r2SCAN gives Hf1 Si8 Zr3 [Pm, No. 6] a density of states within about 0.4 eV of the Fermi energy of 0.252 states/eV per atom and a total-energy difference E − E(ordered Cm) of 0.018 meV per atom.